Task: estimate the DFT (r2SCAN) result for Ba₂GeSi₃O₁₀ (No. 4).
Answer: elastic constant C46 -0.2 GPa

Task: estimate the DFT (r2SCAN) result for Y₂Cu₂O₂SeS (No. 99).
Answer: elastic constant C11 199 GPa, elastic constant C12 51.9 GPa, elastic constant C13 60.8 GPa, elastic constant C33 124 GPa, elastic constant C44 26.9 GPa and elastic constant C66 50.6 GPa

Q: What does r²SCAN+U and HSE06 give for VAs2O7 (P21)?
A: The elastic constant C44 is 51.6 GPa, the elastic constant C55 is 32.5 GPa, the elastic constant C66 is 42.7 GPa, the elastic constant C15 is -26.8 GPa, the elastic constant C25 is -25.2 GPa and the elastic constant C35 is -23.4 GPa.

Task: estimate the r²SCAN+U and HSE06 result for cubic Cr₃B₇O₁₃Br.
Answer: elastic constant C11 347 GPa, elastic constant C12 80.9 GPa and elastic constant C44 93.1 GPa

Q: What does r²SCAN+U and HSE06 give for InCrSbO₆ (No. 102)?
A: The elastic constant C11 is 276 GPa, the elastic constant C12 is 186 GPa, the elastic constant C13 is 152 GPa, the elastic constant C33 is 419 GPa, the elastic constant C44 is 57.5 GPa and the elastic constant C66 is 202 GPa.

Q: What does DFT (r2SCAN) give for Ba₂WO₃F₄ (No. 9)?
A: The elastic constant C11 is 98.2 GPa, the elastic constant C12 is 46.0 GPa, the elastic constant C13 is 50.7 GPa, the elastic constant C22 is 94.7 GPa, the elastic constant C23 is 48.2 GPa and the elastic constant C33 is 122 GPa.

Q: What does DFT (r2SCAN) give for SrB₂Se₄ (No. 9)?
A: The elastic constant C11 is 43.5 GPa, the elastic constant C12 is 23.2 GPa, the elastic constant C13 is 20.0 GPa, the elastic constant C22 is 45.7 GPa, the elastic constant C23 is 23.9 GPa and the elastic constant C33 is 72.5 GPa.

Q: What does r²SCAN+rVV10 and r²SCAN give for In₄Se₃S (No. 186)?
A: The elastic constant C11 is 72.9 GPa, the elastic constant C12 is 25.2 GPa, the elastic constant C13 is 13.0 GPa, the elastic constant C33 is 33.9 GPa and the elastic constant C44 is 9.7 GPa.